Simulation summary

Calculations on Mn4 Rh1 Ta1 in No. 216 with r2SCAN yield a volume of 13.8 Å³ per atom.